Calculated properties

Crystal; Space group; Case; Theory; Frequency at 50% cumulative lattice thermal conductivity [cm-1]; Frequency at 90% cumulative lattice thermal conductivity [cm-1]
Ti5Si3; P63/mcm; at 600 K; DFT-r2SCAN; 108; 256
tetragonal yttrium orthovanadate; I41/amd, #141; absolute temperature 600 K; DFT-r2SCAN; 82; 277
trigonal Ag2InO4Y; P-3m1, #164; absolute temperature 600 K; DFT-r2SCAN; 77; 217
orthorhombic ordered Mg0.75Hg0.25O; Cmmm, #65; absolute temperature 300 K; DFT-r2SCAN; 100; 370
tetragonal BeCdTe2; I-42d, #122; absolute temperature 600 K; r2SCAN+rVV10; 28; 97
rhombohedral F6FeV; R-3, #148; absolute temperature 300 K; r2SCAN+U; 80; 268
rhombohedral FeO8Rh3Zn2; R-3m, #166; absolute temperature 600 K; r2SCAN+U; 69; 190
zircon-type LuPO4; I41/amd; at 300 K; DFT-r2SCAN; 70; 160
orthorhombic BaPdSe2; Cmcm, #63; absolute temperature 300 K; r2SCAN+rVV10; 44; 137
trigonal Ni3P2Se8; P-3m1, #164; absolute temperature 300 K; r2SCAN+rVV10; 28; 100
orthorhombic N3PSr2; Cmce, #64; absolute temperature 300 K; DFT-r2SCAN; 58; 226
tetragonal BeCdP4Sn2; I-4, #82; absolute temperature 600 K; DFT-r2SCAN; 41; 89
triclinic O8PtRbS2; P-1, #2; absolute temperature 600 K; DFT-r2SCAN; 48; 536
tetragonal CdS4SnTl2; I-42m, #121; absolute temperature 300 K; r2SCAN+rVV10; 79; 143
cubic Mn2O7Tm2; Fd-3m, #227; absolute temperature 600 K; r2SCAN+U; 64; 357
Mg7Si2O8(OH)6; P63; at 300 K; DFT-r2SCAN; 94; 152
tetragonal gallium(III) arsenide; P42/mnm, #136; absolute temperature 300 K; r2SCAN+rVV10; 56; 119
trigonal dichromium triselenide; P-31c, #163; absolute temperature 300 K; DFT-r2SCAN; 56; 106
tetragonal Fe2RaSe4; I4/m, #87; absolute temperature 600 K; r2SCAN+rVV10; 73; 264
beta-ErLiO2; -; absolute temperature 300 K; DFT-r2SCAN; 55; 178
Y3Fe2Al3O12; Ia-3d; at 600 K; r2SCAN+U; 59; 171
monoclinic CaF5Fe; P21/c, #14; absolute temperature 300 K; r2SCAN+U; 52; 323
LiNbO3-type nickel titanium oxide; -; absolute temperature 300 K; r2SCAN+U; 88; 238
monoclinic BiInS3; P21/m, #11; absolute temperature 300 K; r2SCAN+rVV10; 29; 126